| Crystal | Case | Method | Remark | Thermodynamic transition level ε(-1/-2) relative to the valence band maximum of amorphous InGaZn₄O₇ [eV] |
|---|---|---|---|---|
| carbon on the oxygen site near the interface of a-HfO₂ on a-InGaZn₄O₇ | 0.2 Å into the a-HfO₂ from interface 1 | HSE06 | one site in one model; a metastable level; this method missed its lab check | 2.36 |